crystal, case, method, remark, mean length of the stretching bonds [Å]
α-cristobalite SiO2(101) slab bearing 4.9 single silanols (≡Si-OH) per square nanometer of surface, "band of the O-H stretch of hydrogen-bonded OH bonded to Si (the higher in wavenumber of 2 such; one mode per cell) at the reacting site after the step O-H* + SiMe3(OMe) → O-SiMe2(OMe)* + CH4, A_cell = 1.6 nm²", rev-vdW-DF2, the product may have lower forms, 0.985